DFT results

When cesium cadmium bromide (CsCdBr3) (space group No. 221) (same cell size and shape as CsPbBr3) is calculated with DFT-r2SCAN, the VRH Poisson's ratio is 0.193, the longitudinal sound speed in the polycrystalline material is 2.147 km s⁻¹, the aggregate shear-wave velocity VS is 1.324 km s⁻¹ and the θD^el is 125.3 K. We ran DFT-PBEsol on galena (lead sulfide) (space group No. 225) (orthorhombic Pmmn starting cell) and found that its VRH Poisson's ratio is 0.267, its longitudinal sound speed in the polycrystalline material is 3.677 km s⁻¹, its aggregate shear-wave velocity VS is 2.072 km s⁻¹ and its θD^el is 232.5 K. In the lab, PbS (Fm-3m) shows a Poisson's ratio of 0.28 (galena, isotropic mean value for mineral), a longitudinal speed of sound of 3460 m/s (NaCl type), a transverse speed of sound of 1900 m/s (300 K, ultrasonic pulse-echo) and a Debye temperature of 227 K (cubic, single crystal). When cubic perovskite strontium stannate is calculated with DFT (LDA), the VRH Poisson's ratio is 0.256, the longitudinal sound speed in the polycrystalline material is 6.864 km s⁻¹, the aggregate shear-wave velocity VS is 3.933 km s⁻¹ and the θD^el is 554.7 K. We ran r2SCAN+SOC on vacancy-ordered double perovskite cesium hexachlorostannate and found that its VRH Poisson's ratio is 0.266, its longitudinal sound speed in the polycrystalline material is 2.432 km s⁻¹, its aggregate shear-wave velocity VS is 1.373 km s⁻¹ and its θD^el is 143.3 K. We ran RPBE on elpasolite CLLC (space group No. 225) and found that its VRH Poisson's ratio is 0.307, its longitudinal sound speed in the polycrystalline material is 3.100 km s⁻¹, its aggregate shear-wave velocity VS is 1.634 km s⁻¹ and its θD^el is 168.7 K. We ran DFT-PBE on CaLaTi2O6 (space group Fm-3m) and found that its VRH Poisson's ratio is 0.282, its longitudinal sound speed in the polycrystalline material is 7.703 km s⁻¹, its aggregate shear-wave velocity VS is 4.243 km s⁻¹ and its θD^el is 614.1 K. We ran DFT-PBEsol on rock-salt tin selenide (remark: doubtful) and found that its VRH Poisson's ratio is 0.258. In the lab, SnSe (α, Pnma) shows a Poisson's ratio of 0.22. When alpha-germanium is calculated with DFT-r2SCAN, the VRH Poisson's ratio is 0.198, the hardness (Vickers, empirical estimate) is 8.275 GPa, the longitudinal sound speed in the polycrystalline material is 5.253 km s⁻¹, the aggregate shear-wave velocity VS is 3.224 km s⁻¹ and the θD^el is 373.2 K. Experiment gives Ge (Fd-3m) a Poisson's ratio of 0.28, a microindentation hardness of 7.644 GPa, a longitudinal speed of sound of 5.41 km/s, a transverse speed of sound of 3.2 km/s (cubic) and a Debye temperature of 366 K. When Li3Cu (space group Pm-3m) is calculated with DFT-PBEsol, the VRH Poisson's ratio is 0.307, the longitudinal sound speed in the polycrystalline material is 4.330 km s⁻¹, the aggregate shear-wave velocity VS is 2.283 km s⁻¹ and the θD^el is 309.9 K. When Cd3ZnSe4 (space group No. 215) is calculated with DFT-PBEsol, the VRH Poisson's ratio is 0.354, the longitudinal sound speed in the polycrystalline material is 3.756 km s⁻¹, the aggregate shear-wave velocity VS is 1.784 km s⁻¹ and the θD^el is 200.2 K. When zinc-blende boron phosphide (space group No. 216) is calculated with DFT-r2SCAN, the VRH Poisson's ratio is 0.119, the hardness (Vickers, empirical estimate) is 26.19 GPa, the longitudinal sound speed in the polycrystalline material is 11.62 km s⁻¹, the aggregate shear-wave velocity VS is 7.645 km s⁻¹ and the θD^el is 1098 K. When it is measured, the Poisson's ratio is 0.19, the Knoop hardness is 3600 kgf/mm² and the Debye temperature is 985 K. We ran DFT-PBE on Mg4Bi2BrCl (space group No. 10) and found that its VRH Poisson's ratio is 0.370, its longitudinal sound speed in the polycrystalline material is 3.400 km s⁻¹, its aggregate shear-wave velocity VS is 1.545 km s⁻¹ and its θD^el is 159.9 K.